DFT results

HISS run on Se atom replacing the N of an N dangling bond backed by two Si, near the Si3N4 interface on polar GaN faces, 5.4 Å into the amorphous Si3N4 from interface 1, the Ga face, (0001), of GaN against Si3N4 (remark: one site in one model; a metastable level in HSE06; the same calculation in HSE06 missed its lab check) finished: Fermi level position above the GaN VBM where the stable charge state changes between +1 and 0 = 1.40 eV
TASK run on an O vacancy with added S near the interface of Al2O3 on GaN(0001), 0.8 Å into the amorphous Al2O3 from interface 1, the Ga face, (0001), of GaN against Al2O3 (remark: one site in one model; a metastable level in HSE06; includes a wider rearrangement of the stack; the same calculation in HSE06 missed its lab check) finished: Fermi level position above the GaN VBM where the stable charge state changes between +2 and +1 = 0.39 eV